Computed values

Crystal & Symmetry & Case & Functional & Energy of formation [eV] \\
\hline
rhombohedral Hf$_2$V$_3$Co & R$\bar{3}$m & neutral Hf vacancy, vs. pure elements, 24 atoms/cell & SevenNet-0 (machine-learned potential) & 3.05 \\